Calculated properties

Q: What does DFT-HSE06 give for Ac2Ni2HfSb2F4 (space group P-3m1)?
A: The net magnetic moment μ is 0.0 Bohr magnetons per atom.

Q: What does DFT-r2SCAN give for Ga3AlO3 (space group C2/m, No. 12)?
A: The formation enthalpy is -1.9 eV atom⁻¹.

Task: estimate the r²SCAN+U result for Cu3WO6 (space group Pa-3, No. 205).
Answer: formation enthalpy -1.4 eV atom⁻¹

Q: What does DFT-r2SCAN give for NbPS (space group Immm, No. 71)?
A: The K_0 is 150 GPa.

Task: estimate the DFT-r2SCAN result for Sr5Ru3 (space group I4/mcm).
Answer: crystal density 5.00 g/cm^3, atomization energy per atom 3.06 eV atom⁻¹ and DOS at E_F 0.98 per eV per atom

Q: What does r²SCAN+DMFT at 600 K with a fixed double counting give for FeAlB (space group Cmcm) (double counting: fixed, bands: r2scan, kelvin: 600)?
A: The percentage of magnetic-ion-derived states at the poorer edge of the DMFT gap E_g, reported as 0 if E_g is zero or set by a wide band is 0.00 %.

Q: What does DFT-r2SCAN give for zinc-blende CuCl?
A: The crystal density is 4.28 g/cm^3, the energy relative to competing phases is 54 meV per atom and the atomization energy per atom is 3.13 eV atom⁻¹.
Measurements on CuCl (F-43m) find a density of 4.14 g/cm³ (nantokite, measured specific gravity) and a cohesive energy of 143 kcal/mol (four-coordinate structure).

Q: What does r²SCAN+rVV10 give for Sn2GeAs4 (space group I-42m, No. 121)?
A: The formation enthalpy is 0.0 eV atom⁻¹.

Q: What does DFT-r2SCAN give for Th2Zn17-type Y2Fe17N3?
A: The modulus of elasticity in shear is 88 GPa and the modulus of elasticity is 221 GPa.

Task: estimate the r²SCAN+rVV10 result for Cu3AgPO2 (space group P3m1).
Answer: net magnetic moment μ 0.0 Bohr magnetons per atom

Task: estimate the DFT-r2SCAN result for LaSi (space group Cmcm, No. 63) (spin-restricted).
Answer: formation enthalpy -0.8 eV atom⁻¹
In experiments on LaSi (Pnma), the formation enthalpy is -130 kJ/mol (298 K).

Task: estimate the DFT-r2SCAN result for MgInSiN3 (space group P21, No. 4).
Answer: atomic volume 12 Å³/atom

Task: estimate the DFT-r2SCAN result for LaNiBi (space group P63/mmc, No. 194).
Answer: crystal density 8.99 g/cm^3, atomization energy per atom 4.32 eV atom⁻¹ and DOS at E_F 0.295 per eV per atom

Q: What does DFT-r2SCAN give for Be3N2 (space group Pnma)?
A: The crystal density is 2.54 g/cm^3, the energy relative to competing phases is 346 meV per atom and the atomization energy per atom is 5.07 eV atom⁻¹.
Measurements on Be3N2 (cubic, Ia-3) find a density of 2.71 g/cm³.

Q: What does DFT-r2SCAN give for ZrCo3Ge3 (space group C2/m, No. 12)?
A: The site magnetic moment (max.) is 1.34 μ_B, the saturation magnetization is 0.00 T, the magnitude of the spin polarisation P at the Fermi energy is 0.00 % and the magnetic energy difference ΔE = E_other − E_FM (lowest-energy other order) is -48 meV per magnetic atom.

Task: estimate the DFT-r2SCAN result for Ag3VO4 (space group R3c, No. 161).
Answer: optical dielectric constant calculated with r2SCAN 5.66